Computed values

NO/Si0.5Ge0.5(100) with OH bonded to the dimer Si and H bonded to the dimer Ge, alternating from side to side along the row, 0.82 intact molecules per nm² by r2SCAN+rVV10 (remark: not checked against measurements; one random arrangement of the alloy; at best metastable, as a reacted form is lower in r2SCAN+rVV10) -> adsorption energy, defined as E(adsorbate/surface) − E(surface) − E(free adsorbate) -0.26 eV
dicobalt hexacarbonyl tert-butylacetylene adsorbed on Si(100)-(2×1), with one F on each dimer atom, 0.42 intact molecules per nm² by ωB97M-V//r2SCAN+rVV10 (remark: not checked against measurements) -> adsorption energy, defined as E(adsorbate/surface) − E(surface) − E(free adsorbate) -0.93 eV
CoH(PF3)4 adsorbed on the Co/Si-terminated (100) surface of CoSi precovered with Co at 20.5 nm⁻², periodic surface cell of 1.56 square nanometres by optB88-vdW//rev-vdW-DF2 (remark: the same calculation in rev-vdW-DF2 missed its lab check on clean surfaces; it may split as it lands) -> energy of adsorption (negative = exothermic) -1.04 eV
SiF4/GaN(10-10), clean surface, 1.01 intact molecules per nm² by rev-vdW-DF2//r2SCAN+rVV10 (remark: not checked against measurements; partly dissociated, with a bond stretched by over 18%) -> adsorption energy, defined as E(adsorbate/surface) − E(surface) − E(free adsorbate) -2.02 eV
Ru(C6H6)(chd) adsorbed on Ru(10-15) precovered with 1.2 chd per nm², 1.69 nm² cell, chd: 1,3-cyclohexadiene by r2SCAN+rVV10//rev-vdW-DF2 (remark: the same calculation in rev-vdW-DF2 missed its lab check on clean surfaces; an adsorbate's ring lies on the surface, and has nearly left its metal) -> energy of adsorption (negative = exothermic) -3.75 eV
CO2 adsorbed on bare wurtzite ZnO(10-10), coverage 0.75 per nm², intact by rev-vdW-DF2//r2SCAN+rVV10 -> adsorption energy, defined as E(adsorbate/surface) − E(surface) − E(free adsorbate) -1.03 eV
MoF6 adsorbed on the Si-terminated Mo3Si(110) surface precovered with 8.9 Si atoms/nm², periodic surface cell of 1.35 square nanometres by r2SCAN+rVV10//rev-vdW-DF2 (remark: the same calculation in rev-vdW-DF2 missed its lab check on clean surfaces) -> energy of adsorption (negative = exothermic) -2.38 eV, change in adsorbate binding energy from the clean surface (positive = weakened, negative = strengthened) 0.20 eV
Rh(C2H4)2(acac) adsorbed on Rh(211) precovered with 5.6 CH3 per nm², 1.78 nm² cell, acac: acetylacetonate by optB88-vdW//rev-vdW-DF2 (remark: the same calculation in rev-vdW-DF2 missed its lab check on clean surfaces) -> energy of adsorption (negative = exothermic) -1.06 eV